First-principles data

DFT-PBEsol run on Al3In3N5As (P3m1) finished: volume = 14.5 Å³/atom
DFT-r2SCAN run on SnPb2MgTeS3 (Pm) finished: volume = 26.8 Å³/atom
DFT-HSE06 run on Sc4CuAgGa6 (Fmm2) finished: volume = 17.7 Å³/atom
DFT-HSE06 run on Ni9CoMn2 (P-3m1) finished: volume = 11.4 Å³/atom
DFT-r2SCAN run on Ca2SeS (R-3m) finished: volume = 24.6 Å³/atom
DFT-PBEsol run on CuAuK2S2 (C2/m) finished: volume = 28.6 Å³/atom
HISS run on AgPd4Y (F-43m) finished: volume = 17.6 Å³/atom
SevenNet-0 (machine-learned potential) run on Cr2FeAl (Pmmm) finished: volume = 11.6 Å³/atom